{"formula": "Zn4CuSi", "sg": "P4/mmm", "xc": "r2SCAN", "out-of-plane (c-axis) ρλ product [10⁻¹⁶ Ω m²]": 10.85}
{"formula": "Ru2Cu3", "sg": "I4/mmm", "xc": "r2SCAN", "out-of-plane (c-axis) ρλ product [10⁻¹⁶ Ω m²]": 21.14}
{"formula": "Nb3CN2", "sg": "P-62m", "xc": "r2SCAN", "out-of-plane (c-axis) ρλ product [10⁻¹⁶ Ω m²]": 15.25}
{"formula": "BaPtGa", "sg": "P63/mmc", "case": "in the unit cell of SrPtGa", "xc": "PBEsol", "out-of-plane (c-axis) ρλ product [10⁻¹⁶ Ω m²]": 13.13}